According to r²SCAN+rVV10, BaAg₄Te₃ (space group #123) has a first moment of the normalized silver partial phonon density of states of 66 1/cm, a first moment of the normalized barium partial phonon density of states of 65 1/cm and a first moment of the normalized tellurium partial phonon density of states of 93 1/cm.
According to r2SCAN meta-GGA, LiPdAl₂ (space group #225) has a first moment of the normalized lithium partial phonon density of states of 406 1/cm, a first moment of the normalized palladium partial phonon density of states of 125 1/cm and a first moment of the normalized aluminum partial phonon density of states of 254 1/cm.
At the r2SCAN meta-GGA level, Y₆N₅ (space group #12) shows a first moment of the normalized yttrium partial phonon density of states of 180 1/cm and a first moment of the normalized nitrogen partial phonon density of states of 394 1/cm.
According to r2SCAN meta-GGA, GePN₃ (space group #4) has a first moment of the normalized germanium partial phonon density of states of 283 1/cm, a first moment of the normalized phosphorus partial phonon density of states of 578 1/cm and a first moment of the normalized nitrogen partial phonon density of states of 647 1/cm.
At the r2SCAN meta-GGA level, BaPr₂PdO₅ (space group #127) shows a first moment of the normalized barium partial phonon density of states of 84 1/cm, a first moment of the normalized praseodymium partial phonon density of states of 148 1/cm, a first moment of the normalized palladium partial phonon density of states of 208 1/cm and a first moment of the normalized oxygen partial phonon density of states of 364 1/cm.
According to r2SCAN meta-GGA, SrIn₂O₄ (space group #227) has a first moment of the normalized strontium partial phonon density of states of 155 1/cm, a first moment of the normalized indium partial phonon density of states of 168 1/cm and a first moment of the normalized oxygen partial phonon density of states of 394 1/cm.
According to r²SCAN+U, SrV₂O₅ (space group #59) has a first moment of the normalized strontium partial phonon density of states of 141 1/cm, a first moment of the normalized vanadium partial phonon density of states of 365 1/cm and a first moment of the normalized oxygen partial phonon density of states of 438 1/cm.
At the r2SCAN meta-GGA level, RhS₂ (space group #205) shows a first moment of the normalized rhodium partial phonon density of states of 142 1/cm and a first moment of the normalized sulfur partial phonon density of states of 265 1/cm.